non-crystalline InGaZnO4, O atom (bonded to 3 In; 2.99 Å from the defect) at an O vacancy holding one H (charge -1; as H on metal; the missing O was bonded to 1 In, 1 Ga and 2 Zn; nearest metals Ga at 1.7 Å, Zn at 2.0 Å, Zn at 2.4 Å, In at 3.1 Å and Ga at 3.2 Å); HSE06 on r2SCAN geometries (remark: such values missed their lab check; a learned potential made the glass; it may ionize in a larger cell; metals trap two of the electrons, and in HSE06 such forms are almost never as stable as charge +1); ¹⁷O quadrupolar coupling constant C_Q 5.61 MHz